Calculated properties

ordered Ga₀.₅Al₀.₅P (#115), at 3 GPa by r2SCAN meta-GGA => change in volume -3.091 %
GaAl₂As₂Sb (#119), at 1.5 GPa by r2SCAN meta-GGA => change in volume -2.122 %
LaZr₂Ir₂ (#139), at 3 GPa by r2SCAN meta-GGA => change in volume -2.149 %
InAl₂P₃ (#119), at 6 GPa by r2SCAN meta-GGA => change in volume -6.123 %
TaN (#189), at 4 GPa by r2SCAN meta-GGA => change in volume -1.189 %
In5NP2As2 (R3m), at 3 GPa by r2SCAN meta-GGA => change in volume -3.925 %
ordered Ba₀.₅Sr₀.₅SO₄ (#148), at 5 GPa by HSE06 hybrid DFT => change in volume -8.668 %
GeSi3 (P3m1), at 4 GPa by r2SCAN meta-GGA => change in volume -3.938 %
LuHAt2 (P63/mmc), at 1 GPa by HSE06+D3 => change in volume -4.819 %
AgSbF₆ (#148), at 6 GPa by DFT (PBEsol) => change in volume -25.46 %
CsLiTeCl6 (P312), at 4 GPa by r2SCAN meta-GGA => change in volume -19.44 %
PbCl₄ (#121), at 4.5 GPa by HSE06+D3 => change in volume -27.57 %